DFT results

formula	space group	method	refractive index n along [100] at λ = 589 nm	index of refraction along b at a wavelength of 589 nm	refractive index nc at 589 nm
Pb4MgTiNb2O12	Pmm2	r²SCAN shifted to the HSE06 gap	2.50	2.48	2.43